With r2SCAN+rVV10, we obtain for wurtzite ZnO with Mg on 33.3% of the cation sites ((0001) film at 0% biaxial strain, one quasi-random Zn32Mg16O48 cell, uniform polarization reversal through the layered hexagonal structure) (remark: not checked against measurements) a polarisation switching barrier of 201.1 meV per formula unit and a reaction energy of polarization switching, E_final − E_initial, without dopant rearrangement of -0.1 meV per formula unit.

With PBEsol, we obtain for Y- and Ta-codoped o-HfO2 (Pca2₁), Y at 3.12% and Ta at 3.12% of the cation sublattice (zero stress, single Hf30YTaO64 SQS, homogeneous polarization switching via the tetragonal phase) (remark: not checked against measurements) a polarisation switching barrier of 73.5 meV per formula unit, a reaction energy of polarization switching, E_final − E_initial, without dopant rearrangement of -1.5 meV per formula unit and a spontaneous polarization Ps (half the switched charge along c) of 54.1 μC/cm2.

Calculations on polar Pca2₁ Hf0.5Zr0.5O2 containing Mg on 3.12% of cation sites together with compensating O-site vacancies on 1.56% of O sites ((001) layer, +2% biaxial strain, one quasi-random Zr16Hf15MgO63 structure, lowest polarization-inversion path found with no constraint on the path, 32 formula units) with LDA (remark: not checked against measurements; the path passes a structure below both polar states; its saddle is one of uniform reversal) yield a polarisation switching barrier of 22.8 meV per formula unit.

Calculations on polar orthorhombic (Pca21) Hf0.5Zr0.5O2 with Al on 3.12% of the cation sites, Ga on 3.12% of the cation sites and compensating vacancies on 1.56% of the O sites (stress-free, one quasi-random Hf15Zr15AlGaO63 cell, uniform polarization reversal with oxygen crossing the cation planes, through Pbcm) with PBEsol (remark: not checked against measurements) yield a polarisation switching barrier of 137.5 meV per formula unit, a reaction energy of polarization switching, E_final − E_initial, without dopant rearrangement of 6.6 meV per formula unit and a spontaneous polarization Ps (half the switched charge along c) of 70.8 μC/cm2.

Calculations on polar Pca2₁ Hf0.5Zr0.5O2 containing Mg on 6.25% of cation sites together with compensating O-site vacancies on 3.12% of O sites (zero stress, single Hf15Zr15Mg2O62 SQS, homogeneous polarization switching via the tetragonal phase) with PBEsol (remark: not checked against measurements; the tetragonal structure is distorted) yield a polarisation switching barrier of 31.8 meV per formula unit, a reaction energy of polarization switching, E_final − E_initial, without dopant rearrangement of 5.0 meV per formula unit and a spontaneous polarization Ps (half the switched charge along c) of 46.3 μC/cm2.

With r2SCAN+rVV10, we obtain for polar Pca2₁ HfO2 containing Ca on 3.12% of cation sites together with compensating O-site vacancies on 1.56% of O sites (biaxially strained (+1%) (111) film, single Hf31CaO63 SQS, coherent polarization reversal, O-crossing path through Pbcm (cation planes traversed)) (remark: not checked against measurements) a polarisation switching barrier of 168.7 meV per formula unit, a reaction energy of polarization switching, E_final − E_initial, without dopant rearrangement of -0.5 meV per formula unit, a spontaneous polarization Ps (half the switched charge along c) of 67.9 μC/cm2 and an out-of-plane spontaneous polarisation of 39.1 μC/cm2.

Calculations on polar orthorhombic (Pca21) Hf0.5Zr0.5O2 ((001) film at -1% biaxial strain, one quasi-random Hf16Zr16O64 cell, uniform polarization reversal with oxygen crossing the cation planes, through Pbcm) with LDA (remark: not checked against measurements) yield a polarisation switching barrier of 153.1 meV per formula unit and a spontaneous polarization Ps (half the switched charge along c) of 66.5 μC/cm2.

Calculations on wurtzite Al0.67Sc0.33N with Ti on 12.5% of the cation sites and compensating vacancies on 4.17% of the cation sites (stress-free, one quasi-random Al24Sc16Ti6N48 cell, uniform polarization reversal through the layered hexagonal structure) with r2SCAN+rVV10 (remark: not checked against measurements) yield a polarisation switching barrier of 17.2 meV per formula unit, a reaction energy of polarization switching, E_final − E_initial, without dopant rearrangement of 3.0 meV per formula unit and a spontaneous polarization Ps (half the switched charge along c) of 78.8 μC/cm2.

With r2SCAN+rVV10, we obtain for La- and Ta-codoped o-HfO2 (Pca2₁), La at 6.25% and Ta at 6.25% of the cation sublattice (no applied stress, Hf28La2Ta2O64 quasirandom supercell (one configuration), homogeneous reversal via polar-spacer layer interchange) (remark: not checked against measurements; another path to the same state is lower) a polarisation switching barrier of 68.0 meV per formula unit.

Calculations on polar orthorhombic ZrO2 (space group 29) with a cation-site Ti fraction of 6.25% (biaxially strained (+1%) (001) film, single Zr30Ti2O64 SQS, coherent polarization reversal through the tetragonal structure) with r2SCAN+rVV10 (remark: not checked against measurements; the tetragonal structure is distorted) yield a polarisation switching barrier of 26.6 meV per formula unit, a reaction energy of polarization switching, E_final − E_initial, without dopant rearrangement of 3.2 meV per formula unit and a spontaneous polarization Ps (half the switched charge along c) of 47.2 μC/cm2.

Calculations on wurtzite Al0.75Sc0.25N with La on 16.7% of the cation sites ((0001) film at +3% biaxial strain, one quasi-random Al28Sc12La8N48 cell, uniform polarization reversal through the layered hexagonal structure) with HSE06 on r2SCAN+rVV10 geometries (remark: not checked against measurements) yield a polarisation switching barrier of 184.9 meV per formula unit.

With r2SCAN, we obtain for Y- and Nb-codoped o-Hf0.5Zr0.5O2 (Pca2₁), Y at 12.5% and Nb at 12.5% of the cation sublattice (zero pressure, single Hf12Zr12Y4Nb4O64 SQS realization, uniform (no nucleation or domain walls) switching via Pbcm with through-plane O displacement past the cations) (remark: not checked against measurements) a polarisation switching barrier of 138.9 meV per formula unit, a reaction energy of polarization switching, E_final − E_initial, without dopant rearrangement of 0.8 meV per formula unit and a spontaneous polarization Ps (half the switched charge along c) of 69.1 μC/cm2.

Calculations on polar orthorhombic Hf0.75Zr0.25O2 (S.G. 29, Pca21), 4.69% O site vacancies, uncompensated (zero pressure, single Hf24Zr8O61 SQS realization, uniform (no nucleation or domain walls) switching via Pbcm with through-plane O displacement past the cations) with PBEsol (remark: not checked against measurements) yield a polarisation switching barrier of 134.3 meV per formula unit, a reaction energy of polarization switching, E_final − E_initial, without dopant rearrangement of 9.0 meV per formula unit and a spontaneous polarization Ps (half the switched charge along c) of 65.3 μC/cm2.

Calculations on Pca21-phase HfO2 with W on 6.25% and vacancies on 3.12% of the cation sites, the vacancies compensating the dopant charge (no applied stress, Hf29W2O64 quasirandom supercell (one configuration), homogeneous reversal via polar-spacer layer interchange) with r2SCAN (remark: not checked against measurements) yield a polarisation switching barrier of 51.3 meV per formula unit, a reaction energy of polarization switching, E_final − E_initial, without dopant rearrangement of 8.3 meV per formula unit and a spontaneous polarization Ps (half the switched charge along c) of 53.3 μC/cm2.

With HSE06 on r2SCAN+rVV10 geometries, we obtain for polar Pca2₁ ZrO2 containing Mg on 3.12% of cation sites together with compensating O-site vacancies on 1.56% of O sites ((001) film, +3% biaxial strain, Zr31MgO63 SQS cell, homogeneous polarization switching with polar and spacer layers interchanged) (remark: not checked against measurements; the path passes a structure below both polar states; may be too low, as this method's own top may lie elsewhere) a polarisation switching barrier of 3.5 meV per formula unit.

Calculations on Y- and Nb-codoped o-HfO2 (Pca2₁), Y at 12.5% and Nb at 12.5% of the cation sublattice (zero pressure, single Hf24Y4Nb4O64 SQS realization, uniform (no nucleation or domain walls) switching via Pbcm with through-plane O displacement past the cations) with PBEsol (remark: not checked against measurements) yield a polarisation switching barrier of 142.6 meV per formula unit, a reaction energy of polarization switching, E_final − E_initial, without dopant rearrangement of 0.7 meV per formula unit and a spontaneous polarization Ps (half the switched charge along c) of 67.4 μC/cm2.